Ge-fresnoite (barium titanium germanate) [#100] by HSE => computed direct gap Eg^dir 5.64 eV
monoclinic W3O8 [#12] by r²SCAN+U => computed direct gap Eg^dir 1.54 eV